Simulation summary

[r²SCAN] AlAuHo (Pnma): temperature coefficient of resistance (TCR) at 300 K = 0.35 % per K, electrical resistivity at 77 K = 7.8 μΩ cm, resistivity of a 8 nm nanowire along the most favorable of the three axes at 300 K = 36 μΩ cm, current-weighted electron mean free path at 300 K = 5.3 nm, Drude relaxation time at 300 K = 9.0 fs, carrier thermal conductivity at 300 K according to the Wiedemann–Franz law = 18 W/m-K
[HSE06 with spin–orbit coupling] barium orthotitanate (I4/mmm), holes: maximum power factor per unit relaxation time (PF/τ) at 300 K = 19 ×10¹⁰ W/(m K² s), maximum power factor per unit relaxation time (PF/τ) at 600 K = 44 ×10¹⁰ W/(m K² s), maximum power factor per unit relaxation time (PF/τ) at 900 K = 57 ×10¹⁰ W/(m K² s)
[HSE06 with spin–orbit coupling] CuPt-ordered Ga2AsP, electrons: thermoelectric power (TEP) at 900 K with doping of 1e+18 per cubic centimetre = -667 μV K⁻¹, thermoelectric power (TEP) at 900 K with doping of 1e+19 per cubic centimetre = -471 μV K⁻¹, thermoelectric power (TEP) at 900 K with doping of 1e+20 per cubic centimetre = -287 μV K⁻¹, thermoelectric power (TEP) at 900 K with doping of 1e+21 per cubic centimetre = -133 μV K⁻¹
[HSE] SnCrInF6 (P3m1): ε∞ = 3.27, refraction index = 1.81, birefringence = 0.082, sub-gap reflectivity R = 0.083, optical polarizability = 14.3 Å³ per formula unit